Computed values

Task: estimate the DFT (PBEsol) result for NbNi4V3 (I4mm).
Answer: formation energy -0.15 eV per atom

Q: What does DFT (PBEsol) give for CNTa2 (Amm2)?
A: The electron-phonon coupling constant λ is 0.511 and the electrons' mean free path at 300 K is 5.359 nm.

Task: estimate the TASK result for BiRbZn (P-6m2).
Answer: density of states within about 0.2 eV of the Fermi level 0.043 states/eV per atom

Q: What does PET-MAD-S 1.6 (machine-learned potential) give for α-ThSi2-type Ge2La (+1.5% strain along [001], no Poisson relaxation) (remark: without LO-TO splitting)?
A: The highest zone-center phonon is 193 cm⁻¹.

Task: estimate the DFT (r2SCAN) result for BaMgS2 (Pmmn).
Answer: electron effective mass 0.49 electron masses

Task: estimate the MACE-MPA-0 (machine-learned potential) result for Bi2CaO6 (P-31m) (-1% equibiaxial strain in (0001)).
Answer: volume 15.3 Å³ per atom

Task: estimate the MACE-MPA-0+D3(BJ) (machine-learned potential) result for Al2S3 (C2/m) (-1% equibiaxial strain in (001)) (remark: without LO-TO splitting).
Answer: highest zone-center phonon 533 cm⁻¹

Q: What does DFT (PBEsol) give for CsLi2Au3Br6 (C2/m)?
A: The mean electronic relative permittivity is 3.735 and the long-wavelength refractive index (mean over directions) is 1.933.

Q: What does SCAN0 give for AlNbO4 (P2/c) (-2% equibiaxial strain in (100))?
A: The calculated band gap is 5.97 eV.

Task: estimate the SevenNet-0 (machine-learned potential) result for CuNiRu (I4mm).
Answer: shear modulus (Hill average) 49.28 GPa, Young's modulus (Hill average) 135.5 GPa, elastic constant C11 242.2 GPa, elastic constant C12 141.8 GPa, elastic constant C13 148.3 GPa and elastic constant C33 261.3 GPa

Q: What does MGGAC give for InAl3As4 (P-43m) (+1.6% uniaxial strain along [001], other dimensions held)?
A: The calculated smallest direct gap is 2.300 eV.

Task: estimate the hybrid DFT (HSE06) result for B2 CoAl (Pm-3m) (+3% biaxial strain in the (111) plane, other dimensions held).
Answer: calculated band gap 0.00 eV
Measurements on unstrained CoAl (Pm-3m) find a band gap of 0 eV (metallic, no gap).